Simulation summary

Compound  Space group  Case  Method  Remark  Formation energy [eV]
Mg3HgS4  Cmmm  neutral Hg-on-S antisite (next to 2 Hg and 4 Mg), 32-atom cell, from the pure elements  r²SCAN+D3(BJ)-ATM  -  3.60
BaAu4In6  P-6m2  neutral Au vacancy (8-fold site), 33-atom cell, from the pure elements  optB88-vdW  doubtful: it includes the strain energy of another functional's geometry  0.75
zirconium tungsten molybdenum carbide (Zr<sub>2</sub>WMoC<sub>4</sub>)  #10  neutral missing Zr atom (site 1 of 2), 32-atom supercell, referenced to the pure elements  r²SCAN+SOC  doubtful: it includes the strain energy of another functional's geometry  5.17
Mg-Sc-Cu compound Mg<sub>2</sub>ScCu<sub>9</sub>  #12  neutral antisite Cu on the Mg sublattice, 36-atom supercell, referenced to the pure elements  PET-MAD-S 1.6 (machine-learned potential)  -  0.84
ZrTi2TaGe2  P4mm  neutral Ta vacancy, 24-atom cell, from the pure elements  hybrid DFT (HSE06)  doubtful: it includes the strain energy of another functional's geometry  3.12
Sc-Zr-Ir-Ag compound ScZrIrAg  #216  neutral missing Zr atom, 32-atom supercell, referenced to the pure elements  MS-PBEl  doubtful: it includes the strain energy of another functional's geometry  1.58
Ti-Ru-Pt-Al compound Ti<sub>2</sub>Ru<sub>4</sub>PtAl<sub>3</sub>  #160  neutral missing Ru atom (site 2 of 4), 30-atom supercell, referenced to the pure elements  PET-OMAD-S (machine-learned potential)  -  2.54
strontium monofluorophosphate  #14  neutral O interstitial, 24-atom supercell, referenced to the pure elements  DFT-PBEsol  -  2.10